Calculated properties

[DFT (r2SCAN)] BaH2TeO2F4 (space group Pmn21): average atomic basin volume of barium from Bader analysis = 25.0 Å^3, average atomic basin volume of hydrogen from Bader analysis = 1.8 Å^3, average atomic basin volume of tellurium from Bader analysis = 14.5 Å^3, average atomic basin volume of oxygen from Bader analysis = 14.3 Å^3, average atomic basin volume of fluorine from Bader analysis = 16.0 Å^3
[r2SCAN+rVV10] Cs2BeTiTe4 (space group Fddd): average atomic basin volume of cesium from Bader analysis = 40.9 Å^3, average atomic basin volume of beryllium from Bader analysis = 3.3 Å^3, average atomic basin volume of titanium from Bader analysis = 12.3 Å^3, average atomic basin volume of tellurium from Bader analysis = 52.6 Å^3
[DFT (r2SCAN)] YNiP (space group P63/mmc): average atomic basin volume of yttrium from Bader analysis = 14.5 Å^3, average atomic basin volume of nickel from Bader analysis = 15.2 Å^3, average atomic basin volume of phosphorus from Bader analysis = 20.8 Å^3
[DFT (r2SCAN)] BaAg9In2 (space group R-3m): average atomic basin volume of barium from Bader analysis = 25.3 Å^3, average atomic basin volume of silver from Bader analysis = 19.9 Å^3, average atomic basin volume of indium from Bader analysis = 24.4 Å^3
[DFT (r2SCAN)] Ca4PtAg (space group P4/mmm): average atomic basin volume of calcium from Bader analysis = 17.9 Å^3, average atomic basin volume of platinum from Bader analysis = 54.5 Å^3, average atomic basin volume of silver from Bader analysis = 55.2 Å^3
[r2SCAN+U+rVV10] Mn3In2Cl8 (space group C2/m): average atomic basin volume of manganese from Bader analysis = 11.3 Å^3, average atomic basin volume of indium from Bader analysis = 32.8 Å^3, average atomic basin volume of chlorine from Bader analysis = 30.4 Å^3
[DFT (r2SCAN)] Rb6Ti2O7 (space group P21/c): average atomic basin volume of rubidium from Bader analysis = 26.7 Å^3, average atomic basin volume of titanium from Bader analysis = 8.4 Å^3, average atomic basin volume of oxygen from Bader analysis = 19.5 Å^3
[DFT (r2SCAN)] Rh5IrS8 (space group F-43m): average atomic basin volume of rhodium from Bader analysis = 14.7 Å^3, average atomic basin volume of iridium from Bader analysis = 20.5 Å^3, average atomic basin volume of sulfur from Bader analysis = 17.6 Å^3
[r2SCAN+rVV10] Sr3GeSe4 (space group Pmn21): average atomic basin volume of strontium from Bader analysis = 19.5 Å^3, average atomic basin volume of germanium from Bader analysis = 22.7 Å^3, average atomic basin volume of selenium from Bader analysis = 38.5 Å^3
[DFT (r2SCAN)] Ba2As2O7 (space group P-1): average atomic basin volume of barium from Bader analysis = 24.5 Å^3, average atomic basin volume of arsenic from Bader analysis = 8.1 Å^3, average atomic basin volume of oxygen from Bader analysis = 16.8 Å^3
[r2SCAN+rVV10] C6H6Br2O3 (space group C2/c): average atomic basin volume of carbon from Bader analysis = 9.6 Å^3, average atomic basin volume of hydrogen from Bader analysis = 3.4 Å^3, average atomic basin volume of oxygen from Bader analysis = 16.8 Å^3, average atomic basin volume of bromine from Bader analysis = 35.1 Å^3
[r2SCAN+rVV10] Rb3Np2PuTe6 (space group P-31m): average atomic basin volume of rubidium from Bader analysis = 30.8 Å^3, average atomic basin volume of neptunium from Bader analysis = 24.1 Å^3, average atomic basin volume of plutonium from Bader analysis = 23.7 Å^3, average atomic basin volume of tellurium from Bader analysis = 50.8 Å^3
[DFT (r2SCAN)] SrAu2InAl (space group P4/nmm): average atomic basin volume of strontium from Bader analysis = 19.2 Å^3, average atomic basin volume of gold from Bader analysis = 31.6 Å^3, average atomic basin volume of indium from Bader analysis = 23.1 Å^3, average atomic basin volume of aluminum from Bader analysis = 9.0 Å^3
[r2SCAN+rVV10] C12H10Cl2CsN2O4 (space group P-1): average atomic basin volume of cesium from Bader analysis = 35.2 Å^3, average atomic basin volume of carbon from Bader analysis = 8.2 Å^3, average atomic basin volume of oxygen from Bader analysis = 17.3 Å^3, average atomic basin volume of nitrogen from Bader analysis = 21.9 Å^3, average atomic basin volume of hydrogen from Bader analysis = 6.2 Å^3, average atomic basin volume of chlorine from Bader analysis = 27.5 Å^3
[r2SCAN+rVV10] Fr2S3 (space group Cmc21): average atomic basin volume of francium from Bader analysis = 41.9 Å^3, average atomic basin volume of sulfur from Bader analysis = 30.5 Å^3
[DFT (r2SCAN)] Mn4CoPt15 (space group P4/mmm): average atomic basin volume of manganese from Bader analysis = 9.5 Å^3, average atomic basin volume of cobalt from Bader analysis = 9.8 Å^3, average atomic basin volume of platinum from Bader analysis = 16.6 Å^3